First-principles data

We ran r2SCAN+rVV10 on Ca(NH3)2(BH4)2 [Pbcn] and found that its n(B 2p) per atom summed over filled states is 2.9, its occupied B 2p band center relative to the valence band maximum is -1.22 eV, its n(N 2p) per atom summed over filled states is 4.4, its occupied N 2p band center relative to the valence band maximum is -3.57 eV, its n(H 1s) per atom summed over filled states is 0.8 and its occupied H 1s band center relative to the valence band maximum is -3.18 eV.
When Y6SbAs3P2 [C2/m] is calculated with r²SCAN, the n(Y 4d) per atom summed over filled states is 1.9, the n(Sb 5s) per atom summed over filled states is 1.5, the centroid of the occupied Sb 5s PDOS (EF = 0) is -9.03 eV, the n(Sb 5p) per atom summed over filled states is 3.9, the centroid of the occupied Sb 5p PDOS (EF = 0) is -2.07 eV and the n(As 4s) per atom summed over filled states is 1.5.
When AlGa2Pd6 [P42/mnm] is calculated with r²SCAN, the n(Pd 4d) per atom summed over filled states is 9.3, the centroid of the occupied Pd 4d PDOS (EF = 0) is -3.28 eV, the n(Ga 4s) per atom summed over filled states is 1.1, the centroid of the occupied Ga 4s PDOS (EF = 0) is -7.40 eV, the n(Ga 4p) per atom summed over filled states is 2.1 and the centroid of the occupied Ga 4p PDOS (EF = 0) is -3.93 eV.
When Y5Ge3S [P63/mcm] is calculated with r²SCAN, the n(Y 4d) per atom summed over filled states is 2.0, the centroid of the occupied Y 4d PDOS (EF = 0) is -2.66 eV, the n(Ge 4s) per atom summed over filled states is 1.4, the centroid of the occupied Ge 4s PDOS (EF = 0) is -8.42 eV, the n(Ge 4p) per atom summed over filled states is 3.2 and the centroid of the occupied Ge 4p PDOS (EF = 0) is -2.15 eV.
We ran r²SCAN on LiGdW2O8 (lithium gadolinium double tungstate) [P-1] and found that its n(Gd 5d) per atom summed over filled states is 1.1, its occupied Gd 5d band center relative to the valence band maximum is -2.90 eV, its n(Gd 4f) per atom summed over filled states is 7.1, its occupied Gd 4f band center relative to the valence band maximum is -2.21 eV, its n(W 5d) per atom summed over filled states is 3.1 and its occupied W 5d band center relative to the valence band maximum is -3.88 eV.
We ran r²SCAN on PtAgLa2O6 [C2/m] and found that its n(Ag 4d) per atom summed over filled states is 9.4, its occupied Ag 4d band center relative to the valence band maximum is -3.56 eV, its n(La 5d) per atom summed over filled states is 1.1, its occupied La 5d band center relative to the valence band maximum is -3.38 eV, its n(La 4f) per atom summed over filled states is 0.2 and its occupied La 4f band center relative to the valence band maximum is -2.50 eV.
We ran r²SCAN on orthorhombic lead bismuth niobate and found that its n(Bi 6p) per atom summed over filled states is 1.3, its occupied Bi 6p band center relative to the valence band maximum is -3.45 eV, its n(Nb 4d) per atom summed over filled states is 2.5, its occupied Nb 4d band center relative to the valence band maximum is -3.99 eV, its n(O 2p) per atom summed over filled states is 4.9 and its occupied O 2p band center relative to the valence band maximum is -2.58 eV.
We ran r²SCAN on Fe4MoV5 [P4/mmm] and found that its n(V 3d) per atom summed over filled states is 3.9, its centroid of the occupied V 3d PDOS (EF = 0) is -2.21 eV, its n(Mo 4d) per atom summed over filled states is 5.4, its centroid of the occupied Mo 4d PDOS (EF = 0) is -2.49 eV, its n(Fe 3d) per atom summed over filled states is 6.7 and its centroid of the occupied Fe 3d PDOS (EF = 0) is -3.07 eV.
When BaRe2O8·H2O [P-1] is calculated with r²SCAN, the n(Ba 5p) per atom summed over filled states is 5.9, the occupied Ba 5p band center relative to the valence band maximum is -9.46 eV, the n(Re 5d) per atom summed over filled states is 3.9, the occupied Re 5d band center relative to the valence band maximum is -4.02 eV, the n(O 2p) per atom summed over filled states is 4.8 and the occupied O 2p band center relative to the valence band maximum is -1.95 eV.
We ran r²SCAN on MnPF [P-1] and found that its n(Mn 3d) per atom summed over filled states is 5.3, its occupied Mn 3d band center relative to the valence band maximum is -2.92 eV, its n(P 3p) per atom summed over filled states is 3.6, its occupied P 3p band center relative to the valence band maximum is -3.68 eV, its n(F 2p) per atom summed over filled states is 5.7 and its occupied F 2p band center relative to the valence band maximum is -6.27 eV.
We ran r2SCAN+rVV10 on ordered Sn0.25Ge0.75Cl2 [P1] and found that its n(Cl 3p) per atom summed over filled states is 5.4 and its occupied Cl 3p band center relative to the valence band maximum is -2.58 eV.
We ran r²SCAN on BiBa2O4 [P1] and found that its n(Ba 5p) per atom summed over filled states is 5.9, its occupied Ba 5p band center relative to the valence band maximum is -12.43 eV, its n(Bi 6s) per atom summed over filled states is 1.4, its occupied Bi 6s band center relative to the valence band maximum is -9.31 eV, its n(Bi 6p) per atom summed over filled states is 1.2 and its occupied Bi 6p band center relative to the valence band maximum is -4.93 eV.
When SrLaON [R3m] is calculated with r²SCAN, the n(La 5d) per atom summed over filled states is 1.6, the occupied La 5d band center relative to the valence band maximum is -1.56 eV, the n(La 4f) per atom summed over filled states is 0.2, the occupied La 4f band center relative to the valence band maximum is -0.85 eV, the n(O 2p) per atom summed over filled states is 5.1 and the occupied O 2p band center relative to the valence band maximum is -2.36 eV.
We ran r2SCAN+rVV10 on Ca3SbAs [Pmmn] and found that its n(Sb 5s) per atom summed over filled states is 1.8, its occupied Sb 5s band center relative to the valence band maximum is -8.26 eV, its n(Sb 5p) per atom summed over filled states is 4.9, its occupied Sb 5p band center relative to the valence band maximum is -1.32 eV, its n(As 4s) per atom summed over filled states is 1.8 and its occupied As 4s band center relative to the valence band maximum is -9.74 eV.
We ran r²SCAN on Ni5AuAl4 [P4/mmm] and found that its n(Ni 3d) per atom summed over filled states is 9.0, its centroid of the occupied Ni 3d PDOS (EF = 0) is -2.15 eV, its n(Au 5d) per atom summed over filled states is 9.7, its centroid of the occupied Au 5d PDOS (EF = 0) is -4.73 eV, its n(Al 3p) per atom summed over filled states is 2.4 and its centroid of the occupied Al 3p PDOS (EF = 0) is -4.53 eV.
When IrPdF6 [R-3] is calculated with r²SCAN, the n(Pd 4d) per atom summed over filled states is 8.3, the occupied Pd 4d band center relative to the valence band maximum is -2.19 eV, the n(Ir 5d) per atom summed over filled states is 6.4, the occupied Ir 5d band center relative to the valence band maximum is -3.41 eV, the n(F 2p) per atom summed over filled states is 5.5 and the occupied F 2p band center relative to the valence band maximum is -4.94 eV.
We ran r²SCAN on Gd2Fe3Si5 [P4/mnc] and found that its n(Gd 5d) per atom summed over filled states is 2.5, its centroid of the occupied Gd 5d PDOS (EF = 0) is -3.10 eV, its n(Gd 4f) per atom summed over filled states is 7.1, its centroid of the occupied Gd 4f PDOS (EF = 0) is -4.83 eV, its n(Fe 3d) per atom summed over filled states is 7.1 and its centroid of the occupied Fe 3d PDOS (EF = 0) is -1.92 eV.
We ran r2SCAN+rVV10 on Bi2Rb3Cl6F3 [P-3m1] and found that its n(Cl 3p) per atom summed over filled states is 5.5, its occupied Cl 3p band center relative to the valence band maximum is -1.78 eV, its n(F 2p) per atom summed over filled states is 5.7 and its occupied F 2p band center relative to the valence band maximum is -3.59 eV.
When Rh8YLa3 [R3m] is calculated with r²SCAN, the n(La 5d) per atom summed over filled states is 2.2, the centroid of the occupied La 5d PDOS (EF = 0) is -2.64 eV, the n(La 4f) per atom summed over filled states is 0.2, the centroid of the occupied La 4f PDOS (EF = 0) is -1.83 eV, the n(Y 4d) per atom summed over filled states is 1.9 and the centroid of the occupied Y 4d PDOS (EF = 0) is -2.55 eV.
We ran r²SCAN on Fe2Mo2Y [I4/mmm] and found that its n(Y 4d) per atom summed over filled states is 2.1, its centroid of the occupied Y 4d PDOS (EF = 0) is -2.27 eV, its n(Mo 4d) per atom summed over filled states is 5.3, its centroid of the occupied Mo 4d PDOS (EF = 0) is -2.70 eV, its n(Fe 3d) per atom summed over filled states is 6.8 and its centroid of the occupied Fe 3d PDOS (EF = 0) is -2.33 eV.
When AlAu2MgCa [I-4m2] is calculated with r²SCAN, the n(Au 5d) per atom summed over filled states is 9.7, the centroid of the occupied Au 5d PDOS (EF = 0) is -5.27 eV, the n(Al 3p) per atom summed over filled states is 2.8 and the centroid of the occupied Al 3p PDOS (EF = 0) is -3.19 eV.
When C17H17BrClNO3 [P-1] is calculated with r2SCAN+rVV10, the n(N 2p) per atom summed over filled states is 3.7, the occupied N 2p band center relative to the valence band maximum is -5.33 eV, the n(Br 4p) per atom summed over filled states is 5.0, the occupied Br 4p band center relative to the valence band maximum is -3.05 eV, the n(Cl 3p) per atom summed over filled states is 5.1 and the occupied Cl 3p band center relative to the valence band maximum is -3.76 eV.
We ran r²SCAN on InZrSc3 [C2/m] and found that its n(In 5p) per atom summed over filled states is 2.7 and its centroid of the occupied In 5p PDOS (EF = 0) is -2.07 eV.
When V2P4S13 [P-1] is calculated with r2SCAN+rVV10, the n(V 3d) per atom summed over filled states is 3.6, the occupied V 3d band center relative to the valence band maximum is -1.69 eV, the n(P 3p) per atom summed over filled states is 2.8, the n(S 3p) per atom summed over filled states is 4.5 and the occupied S 3p band center relative to the valence band maximum is -3.23 eV.